First-principles data

| formula | space group | system | functional | remark | result |
|---|---|---|---|---|---|
| MgPd5 | R32 | Au substituting for Pd (next to 2 Mg and 10 Pd), 1 in 20 | MACE-MPA-0 (machine-learned potential) | - | substitutional energy -0.13 eV |
| trigonal In2Se (10-11) | P-3m1, no. 164 | 8.9 Å thick | r2SCAN meta-GGA | - | vacuum work function 3.82 eV |
| tetragonal Ca2P3Pt7Sc | I-4m2, no. 119 | neutral Sc on the Pt site (site 2 of 4), 26-atom simulation cell, with respect to the elemental phases | r2SCAN meta-GGA | - | energy of formation 0.71 eV |
| monoclinic CuSi4Ti4 | C2/m, no. 12 | neutral Si-site vacancy (9-fold site), 27 atoms/cell | HSEsol | - | density of states within about 0.4 eV of the Fermi energy 0.446 states/eV per atom |
| orthorhombic Ir3Ni3Zr2 | Pmmm, no. 47 | Cu replacing Ni (next to 6 Ir, 2 Ni and 4 Zr), 1 in every 12 substituted | HSE06 hybrid DFT | - | density of states within about 0.4 eV of the Fermi energy 0.524 states/eV per atom |
| tetragonal Al4Cu5 | I4/mmm, no. 139 | - | HISS | - | density of states within about 0.2 eV of the Fermi energy 0.203 states/eV per atom |
| tetragonal AuBa2Mg (110) | P4/mmm, no. 123 | 5.7 Å thick | r2SCAN meta-GGA | - | γ_surf 0.39 J/m² |
| tetragonal Ag2Ca3 (100) | P4/mbm, no. 127 | 8.0 Å thick | r2SCAN meta-GGA | - | average nearest-neighbor distance ⟨d_NN⟩ 2.938 angstrom; height difference between the highest and lowest nuclei in the film 6.521 angstrom; minimum interatomic distance 2.755 angstrom |
| SrAg2Te2 | P-3m1 | (11-20) surface, 9.3 Å film | r2SCAN meta-GGA | - | EA 2.92 eV |
| monoclinic CsI4RbTl2 | P2/m, no. 10 | neutral Rb-site vacancy, 32 atoms/cell | HSE06 hybrid DFT | - | computed maximum gap around the Fermi energy 3.663 eV; computed ε(lowest unoccupied) − ε(highest occupied) 0.000 eV |
| rhombohedral Cd3MgTe5Zn (11-20) | R3m, no. 160 | 6.8 Å thick | HSE06 hybrid DFT | - | ionization potential (IP) 5.85 eV |
| TiMnCu4Ga2 | P4/mmm | - | WC | - | density of states within about 0.4 eV of the Fermi energy 0.376 states/eV per atom; DOS spin polarization near E_F 7.04 %; largest single-site spin moment (m_max) 3.720 μ_B |
| tetragonal CoCu2Ni3 (110) | P4mm, no. 99 | 7.0 Å thick | HSE06 hybrid DFT | doubtful: the cells may be in different spin or electronic states, so their differences needn't come from the stated change | magnetic moment 0.75 μB per atom |
| tetragonal ordered Zr0.5Ti0.5Pd7 | P4/mmm, no. 123 | neutral Pd-site vacancy (site 2 of 5), 32-atom simulation cell, with respect to the elemental phases | DFT (PBEsol) | - | energy of formation 1.33 eV |
| tetragonal Mn4MoV5 | P4/mmm, no. 123 | - | PET-OMat-S (machine-learned potential) | - | atomic volume 12.4 Å^3/atom |
| monoclinic Bi3SbTe2 | C2/c, no. 15 | - | DFT (PBEsol) | - | minimum interatomic distance 3.112 angstrom |